amorphous Ta87Zr13 oxide | r2SCAN+rVV10 (remark: a learned potential made the glass) | density 7.261 g/cm³ | mean bond length 1.978 Å | formation energy -3.09 eV/atom
a-Si–Al–Ca–O–N (24.2 at.% Si, 8.8 at.% Al, 5.4 at.% Ca, 51.2 at.% O and 10.5 at.% N) | r2SCAN+rVV10 (remark: a learned potential made the glass) | density 2.720 g/cm³ | Young's modulus 106 GPa | mean coordination of the cations 4.36 | mean bond length 1.847 Å | formation energy -2.72 eV/atom
a-Zr–Ti–Hf–O (14 at.% Zr, 10 at.% Ti, 9.3 at.% Hf and 66.7 at.% O) | r2SCAN+rVV10 (remark: a learned potential made the glass) | density 6.145 g/cm³ | Young's modulus 132 GPa | mean coordination of the cations 6.25 | mean bond length 2.073 Å | formation energy -3.56 eV/atom
a-In–Sn–Ga–O (25.4 at.% In, 7.7 at.% Sn, 5.4 at.% Ga and 61.5 at.% O) | r2SCAN+rVV10 (remark: a learned potential made the glass) | density 6.692 g/cm³ | Young's modulus 113 GPa | mean coordination of the cations 5.62 | mean bond length 2.114 Å | formation energy -1.81 eV/atom
a-SbTeS (atomic ratio Sb:Te:S = 20:52:28) | a learned potential | density 5.166 g/cm³ | number density 31.21 atoms/nm³ | mean coordination 2.55
a-Hf–Mg–Ta–O (22.4 at.% Hf, 6.2 at.% Mg, 5.9 at.% Ta and 65.6 at.% O) | r2SCAN+rVV10 (remark: a learned potential made the glass) | density 8.477 g/cm³ | Young's modulus 138 GPa | mean coordination of the cations 6.08 | mean bond length 2.072 Å | formation energy -3.50 eV/atom
a-Si–Al–Mg–O (22.5 at.% Si, 9.5 at.% Al, 4.4 at.% Mg and 63.6 at.% O) | r2SCAN+rVV10 (remark: a learned potential made the glass) | density 2.442 g/cm³ | Young's modulus 81.5 GPa | mean coordination of the cations 4.15 | mean bond length 1.721 Å | formation energy -3.00 eV/atom
a-In–Ge–W–O (21.3 at.% In, 9.9 at.% Ge, 4.3 at.% W and 64.5 at.% O) | r2SCAN+rVV10 (remark: a learned potential made the glass) | density 6.098 g/cm³ | Young's modulus 82.8 GPa | mean coordination of the cations 5.27 | mean bond length 2.031 Å | formation energy -1.85 eV/atom